Computed values

DFT (r2SCAN) gives calcium ferrite-type CaAl2O4 (space group Pnma, orthorhombic) an ε_STH − ε_VBM of 2.08 eV and a self-trapped hole (STH) binding energy of 0.732 eV. DFT (r2SCAN) predicts that CaAl2As2O7 (space group R32, rhombohedral) has an ε_STH − ε_VBM of 2.27 eV and a self-trapped hole (STH) binding energy of 0.985 eV. r2SCAN+rVV10 predicts that Na5P3O10·6H2O (space group P-1, triclinic) has an ε_STH − ε_VBM of 2.67 eV and a self-trapped hole (STH) binding energy of 1.167 eV. DFT (r2SCAN) predicts that Sn6SiO8 (space group F-43m, cubic) has an ε_STH − ε_VBM of 0.55 eV and a self-trapped hole (STH) binding energy of 0.112 eV. DFT (r2SCAN) gives Ca2La2MgTi3O12 (space group P1, triclinic) an ε_STH − ε_VBM of 1.79 eV and a self-trapped hole (STH) binding energy of 0.62 eV. r2SCAN+rVV10 gives Ag(C4H6N2S)(NO3) (space group P-1, triclinic) an ε_STH − ε_VBM of 1.75 eV and a self-trapped hole (STH) binding energy of 0.802 eV. DFT (r2SCAN) predicts that Ba2Ga6O11 (space group Pnnm, orthorhombic) has an ε_STH − ε_VBM of 2.19 eV and a self-trapped hole (STH) binding energy of 0.989 eV. DFT (r2SCAN) gives Ba2SiTe4 (space group P2_1/m, monoclinic) an ε_STH − ε_VBM of 0.96 eV and a self-trapped hole (STH) binding energy of 0.167 eV. r2SCAN+rVV10 predicts that LiSr2ReN4 (space group P21/m) has an ε_STH − ε_VBM of 0.53 eV and a self-trapped hole (STH) binding energy of 0.11 eV. DFT (r2SCAN) predicts that cristobalite silicon(IV) oxide (space group P4_12_12, tetragonal) has an ε_STH − ε_VBM of 1.87 eV and a self-trapped hole (STH) binding energy of 0.60 eV. r2SCAN+rVV10 gives K2Ca(SeO3)2 (space group R-3m) an ε_STH − ε_VBM of 1.98 eV and a self-trapped hole (STH) binding energy of 0.794 eV. r2SCAN+rVV10 predicts that β1-K2ThF6 has an ε_STH − ε_VBM of 4.49 eV and a self-trapped hole (STH) binding energy of 1.765 eV. DFT (r2SCAN) gives GaNbO3 (space group C2/m, monoclinic) an ε_STH − ε_VBM of 1.86 eV and a self-trapped hole (STH) binding energy of 1.03 eV. DFT (r2SCAN) gives beta-lithium metagallate an ε_STH − ε_VBM of 1.92 eV and a self-trapped hole (STH) binding energy of 0.56 eV. DFT (r2SCAN) predicts that monoclinic strontium monoaluminate has an ε_STH − ε_VBM of 2.50 eV and a self-trapped hole (STH) binding energy of 1.029 eV. DFT (r2SCAN) gives Ba3Sc2O6 (space group I4/mmm, tetragonal) an ε_STH − ε_VBM of 1.03 eV, a self-trapped hole (STH) binding energy of 0.30 eV and a depth of the self-trapped hole level on O of 1.03 eV. r2SCAN+rVV10 predicts that Na6MgTi3Si2O8(PO4)4 (space group P1) has an ε_STH − ε_VBM of 2.29 eV and a self-trapped hole (STH) binding energy of 0.974 eV. DFT (r2SCAN) predicts that Ba2YTaO6 (space group I4/m) has an ε_STH − ε_VBM of 1.63 eV and a self-trapped hole (STH) binding energy of 0.49 eV. r2SCAN+rVV10 predicts that Na5P3O10 (space group C2/c) has an ε_STH − ε_VBM of 2.66 eV and a self-trapped hole (STH) binding energy of 1.114 eV. DFT (r2SCAN) gives Cs2Zn3S4 (space group Ibam, orthorhombic) an ε_STH − ε_VBM of 0.94 eV and a self-trapped hole (STH) binding energy of 0.19 eV. r2SCAN+rVV10 gives In2TeS5 (space group P1, triclinic) an ε_STH − ε_VBM of 0.85 eV and a self-trapped hole (STH) binding energy of 0.342 eV. DFT (r2SCAN) gives ZnSc2O4 (space group Fd-3m) an ε_STH − ε_VBM of 0.97 eV and a self-trapped hole (STH) binding energy of 0.13 eV. DFT (r2SCAN) gives anhydrous calcium sulfate (CaSO4) (space group I4_1/amd, tetragonal) an ε_STH − ε_VBM of 2.17 eV and a self-trapped hole (STH) binding energy of 0.777 eV. r2SCAN+rVV10 gives C6H7NBrCl (space group Pca21) an ε_STH − ε_VBM of 1.34 eV and a self-trapped hole (STH) binding energy of 0.262 eV. DFT (r2SCAN) predicts that Zn4O(AsO4)2 (space group P21/c) has an ε_STH − ε_VBM of 1.95 eV and a self-trapped hole (STH) binding energy of 0.846 eV. r2SCAN+rVV10 gives LiAlGeSe4 (space group I-4, tetragonal) an ε_STH − ε_VBM of 0.55 eV and a self-trapped hole (STH) binding energy of 0.10 eV. DFT (r2SCAN) predicts that Sc2Ti2O7 (space group C2/m, monoclinic) has an ε_STH − ε_VBM of 1.92 eV and a self-trapped hole (STH) binding energy of 0.69 eV. DFT (r2SCAN) gives LuAlO3 (space group Pnma) an ε_STH − ε_VBM of 1.43 eV and a self-trapped hole (STH) binding energy of 0.465 eV. DFT (r2SCAN) predicts that HfZrO4 (space group P21) has an ε_STH − ε_VBM of 1.62 eV and a self-trapped hole (STH) binding energy of 0.582 eV. DFT (r2SCAN) predicts that Bi2Te2O5(TeO3)2 (space group P21/c) has an ε_STH − ε_VBM of 1.55 eV and a self-trapped hole (STH) binding energy of 0.53 eV. DFT (r2SCAN) predicts that Ra2Ac2O5 (space group Cmce, orthorhombic) has an ε_STH − ε_VBM of 1.36 eV and a self-trapped hole (STH) binding energy of 0.473 eV. DFT (r2SCAN) predicts that Ba2WO5 (space group Pnma, orthorhombic) has an ε_STH − ε_VBM of 2.33 eV and a self-trapped hole (STH) binding energy of 0.966 eV.